According to r²SCAN+rVV10, BiSb₃Se₆ (P2₁/m) (at 300 K) has a lattice thermal conductivity of 0.58 W/(m K), an isotopically pure lattice thermal conductivity of 0.58 W/(m K), a lattice thermal conductivity in 100 nm grains of 0.54 W/(m K), a lattice thermal diffusivity of 0.41 mm²/s, an isochoric heat capacity of 1.42 MJ/(m³ K) and a heat capacity weighted anharmonic linewidth percent of frequency of 6.7.
According to r2SCAN meta-GGA, Sr2NdCu2NbO8 (I4/mcm) (remark: has imaginary modes) has a most imaginary phonon frequency of -100 cm-1 and a highest phonon frequency of 851 cm-1.
According to r2SCAN meta-GGA, LaRhTeO₆ (P3̄1c) has a rms displacement along one axis at 298 K (La) of 0.076 Å, a rms displacement along one axis at 298 K (Rh) of 0.061 Å, a rms displacement along one axis at 298 K (Te) of 0.061 Å and a rms displacement along one axis at 298 K (O) of 0.086 Å.
According to r²SCAN+rVV10 and r²SCAN, Ba₂GeS₅ (Cm) has a strongest Raman line of 379 cm-1, a strongest Raman line percent of area of 25, a strongest Raman line efficiency of 1200 ×10⁻⁹ per cm per sr, a total Raman efficiency of 4800 ×10⁻⁹ per cm per sr and a mean electronic permittivity of 4.97.
At the r2SCAN meta-GGA level, MgNb₃O₈ (Cm) (remark: has imaginary modes) shows a most imaginary phonon frequency of -78 cm-1.
At the r²SCAN + SOC level, holes in ScAsS₃ (Pnma) (remark: The undoped crystal's own electrons and holes change the coefficient by 10 μV/K or more up to 10¹⁸ per cm³ at 900 K, and the second set's often at heavier doping and lower temperature too. Those values hang on the gap, and on giving electrons and holes the same relaxation time. r2SCAN usually makes a gap too narrow. HSE06 gives these bands a gap of 1.58 eV) shows a Seebeck coefficient at 300 K (doping 1e+18 per cm³) of 573 μV/K, a Seebeck coefficient at 300 K (doping 1e+19 per cm³) of 376 μV/K, a Seebeck coefficient at 300 K (doping 1e+20 per cm³) of 192 μV/K and a Seebeck coefficient at 300 K (doping 1e+21 per cm³) of 45 μV/K.
At the r²SCAN+rVV10 level, Hf₂SeS₃ (P3̄m1) shows a rms displacement along one axis at 298 K (Hf) of 0.094 Å, a rms displacement along one axis at 298 K (Se) of 0.091 Å and a rms displacement along one axis at 298 K (S) of 0.091 Å.
At the r²SCAN+U level, Mg₂Ni₂Ta₂O₉ (P3̄c1) shows a vibrational free energy (50 K) of 70 meV/atom, a vibrational free energy (100 K) of 68 meV/atom, a vibrational free energy (200 K) of 61 meV/atom, a vibrational free energy (298 K) of 46 meV/atom, a vibrational free energy (600 K) of -34 meV/atom and a vibrational free energy (1000 K) of -195 meV/atom.
At the r2SCAN meta-GGA level, YNbO4 (P2/c) (at 600 K) shows a lattice thermal conductivity within one 100 nm grain (a) of 3.1 W/(m K), a lattice thermal conductivity within one 100 nm grain (b) of 2.7 W/(m K) and a lattice thermal conductivity within one 100 nm grain (c) of 3.4 W/(m K).
According to r2SCAN meta-GGA, SrMgSi₂P₄ (I4̄) has a largest longitudinal e of 0.71 C/m², a largest longitudinal d of 14.1 pC/N, a largest shear d of 56.0 pC/N, a size of hydrostatic d of 0.0 pC/N, a largest longitudinal g of 91.1 mV m/N and a largest thickness coupling k2 of 3.6 %.
At the r²SCAN and r²SCAN+rVV10 level, MgZnTe₂ (P4̄m2) (remark: signs depend on the cell's orientation) shows a Pockels coefficient (r13) of 2.67 pm/V and a Pockels coefficient (r51) of 2.45 pm/V.
According to r²SCAN + SOC, electrons in Tl2CO3 (C2/m) has a Seebeck coefficient at 300 K (doping 1e+18 per cm³) of -499 μV/K, a Seebeck coefficient at 300 K (doping 1e+19 per cm³) of -303 μV/K, a Seebeck coefficient at 300 K (doping 1e+20 per cm³) of -128 μV/K and a Seebeck coefficient at 300 K (doping 1e+21 per cm³) of -49 μV/K.